Crystal; Space group; System; Functional; Result
Zr2Si; I4/mcm; Mg substituting for Zr, 1 in 16; r2SCAN+SOC; density of electronic states g(E) within roughly 0.4 eV on either side of the Fermi level 0.608 states/eV per atom
NbFeNiGa(100) surface; I-4m2; d_slab = 5.8 Å; r2SCAN+rVV10; γ_surf 2.76 J/m²
InSn; Pmmn; -; HSE06 hybrid DFT; density of electronic states g(E) within roughly 0.4 eV on either side of the Fermi level 0.433 states/eV per atom
MgZr6Bi2(10-10) surface; P-62m; d_slab = 6.7 Å; SevenNet-0 (machine-learned potential); γ_surf 1.02 J/m²